Simulation summary

DFT (PBEsol) gives a neutral Al vacancy (next to 6 Al, 2 Co, 4 Ni and 2 Ru) in Ru3CoNi2Al6 in #38 (24 atoms per supercell) a DOS within ~0.4 eV of EF of 0.672 states/eV per atom.

SG4 gives a neutral Nb interstitial in SnZrNb2S8 in P2/m (24-atom cell) a DOS within ~0.4 eV of EF of 0.483 states/eV per atom.

r2SCAN meta-GGA predicts that SrLaCoH6 in #216 has a DOS within ~0.4 eV of EF of 0.048 states/eV per atom and a spin polarization around the Fermi energy of 1.40 %.

HISS gives Ca2Zn3Ga4Sn in #21 a DOS within ~0.4 eV of EF of 0.173 states/eV per atom.

HSE06 hybrid DFT gives Au12Ge in Im-3 a DOS within ~0.4 eV of EF of 0.278 states/eV per atom.

HSE06 hybrid DFT predicts that Ga substituting for In in Pd2InO4 in C2/c (1 in 4) has a DOS within ~0.4 eV of EF of 0.086 states/eV per atom.

DFT (PBEsol) predicts that BeSnPBi in #9 has a DOS within ~0.4 eV of EF of 0.088 states/eV per atom.

r2SCAN meta-GGA gives a neutral N interstitial defect in RhBi4 in #12 (30 atoms per supercell) a DOS within ~0.4 eV of EF of 0.480 states/eV per atom.

DFT-LDA predicts that CrB-type ZrSi has a DOS within ~0.4 eV of EF of 0.347 states/eV per atom.

DFT-LDA predicts that Ti3Pt3Ge2Si in #189 (remark: doubtful: the average over energy may be far from the value at the Fermi level itself, and can even change the other way) has a DOS within ~0.4 eV of EF of 0.681 states/eV per atom.

r2SCAN meta-GGA gives Pt2Cu3Al4 in #10 a DOS within ~0.4 eV of EF of 0.331 states/eV per atom.

r2SCAN meta-GGA predicts that Ta substituting for Zr (site 1 of 2) in MgZr6Sn in P-6m2 (1 in 18) has a DOS within ~0.4 eV of EF of 0.777 states/eV per atom.

r2SCAN meta-GGA gives Sr4Rh2Au2CN in #139 a DOS within ~0.4 eV of EF of 0.300 states/eV per atom, a Voigt–Reuss–Hill shear modulus of 35.05 GPa, an isotropic Young's modulus in the Voigt–Reuss–Hill (VRH) scheme of 90.25 GPa, an energy of mixing ΔE_mix (reference states: Sr2RhAuN and Sr2RhAuC, both in space group P4/mmm) of -32.39 meV/atom, a Poisson's ratio (Voigt–Reuss–Hill average) of 0.287 and an isotropic aggregate VP of 4.028 km/s.

HSE06 hybrid DFT gives a neutral Ni-on-Pt antisite (site 1 of 2) in Pt6PdNi8 in #12 (30 atoms per supercell) (remark: doubtful: the cells may be in different spin or electronic states, so their differences needn't come from the stated change) a DOS within ~0.4 eV of EF of 0.347 states/eV per atom, a spin polarization around the Fermi energy of -30.93 %, a total magnetization of the cell of 22.43 μB and a maximum local spin moment of 1.312 μB.

r²SCAN+rVV10 predicts that a Be dopant on a Fe site in L12 Fe3Ge (1 in every 24 substituted) has a DOS within ~0.4 eV of EF of 0.497 states/eV per atom, a spin polarization around the Fermi energy of -11.50 % and a maximum local spin moment of 2.811 μB.

DFT (PBEsol) gives NbMoW6 in #47 a DOS within ~0.4 eV of EF of 0.449 states/eV per atom.

BEEF-vdW predicts that MnCrFe4Pt2Pd4 in P-1 has a DOS within ~0.4 eV of EF of 0.949 states/eV per atom, a spin polarization around the Fermi energy of -11.57 % and a maximum local spin moment of 3.678 μB.

DFT-LDA gives a Nb dopant on a Ti site in TiMo3Si2C6 in #156 (1 in every 4 substituted) a DOS within ~0.4 eV of EF of 0.458 states/eV per atom.

BEEF-vdW predicts that TaNb2MoCo8 in #156 has a DOS within ~0.4 eV of EF of 1.447 states/eV per atom, a spin polarization around the Fermi energy of -9.85 % and a maximum local spin moment of 0.989 μB.

HSE03 gives a neutral Sn vacancy in Zr2Sn in #140 (24 atoms per supercell) a DOS within ~0.4 eV of EF of 0.540 states/eV per atom.

optB88-vdW predicts that a La dopant on an Y site (next to 2 Ir and 4 Te) in Y4IrTe3 in #65 (1 in every 16 substituted) has a DOS within ~0.4 eV of EF of 0.609 states/eV per atom.

DFT (PBEsol) gives a Cd dopant on a Mg site in Mg2Pd8Zn in #65 (1 in every 6 substituted) a DOS within ~0.4 eV of EF of 0.747 states/eV per atom.

HSE06 hybrid DFT predicts that Ga substituting for Hf in Hf2S in P63/mmc (1 in 16) has a DOS within ~0.4 eV of EF of 0.282 states/eV per atom.

HSE06 hybrid DFT predicts that a Mn dopant on a Mo site (next to 6 Al and 8 Mo) in Mo4Al3 in #139 (1 in every 20 substituted) has a DOS within ~0.4 eV of EF of 0.395 states/eV per atom.

TM gives an Ag dopant on an Au site (next to 8 Au and 4 Mo) in MoNiAu2 in #99 (1 in every 16 substituted) (remark: doubtful: the cells may differ in a second way, such as a distortion that only some of them made, so their differences needn't come from the stated change) a DOS within ~0.4 eV of EF of 0.658 states/eV per atom.

HSE06 hybrid DFT predicts that Y4Ni3RuGa in Cm has a DOS within ~0.4 eV of EF of 0.544 states/eV per atom.

DFT (PBEsol) gives Zn substituting for Ag in La6AgGa in C2/m (1 in 4) a DOS within ~0.4 eV of EF of 1.219 states/eV per atom.

rev-vdW-DF2 predicts that an Au dopant on a Pd site in CaMgPd2Si2 in #164 (1 in every 18 substituted) has a DOS within ~0.4 eV of EF of 0.403 states/eV per atom.

HSE06 hybrid DFT predicts that a neutral Pt vacancy (site 1 of 4) in Ta2Pt9Ag in #123 (24 atoms per supercell) has a DOS within ~0.4 eV of EF of 0.349 states/eV per atom.

DFT (PBEsol) gives a neutral Ta vacancy in HfTaPd6 in #194 (48 atoms per supercell) a DOS within ~0.4 eV of EF of 0.244 states/eV per atom.

DFT (PBEsol) gives a Ni dopant on a Pt site in Ru6Pt in #164 (with 25% nickel) a DOS within ~0.4 eV of EF of 0.906 states/eV per atom.

SG4 gives a Hg dopant on an In site (2-fold site) in IrIn3 in #136 (1 in every 24 substituted) a DOS within ~0.4 eV of EF of 0.327 states/eV per atom.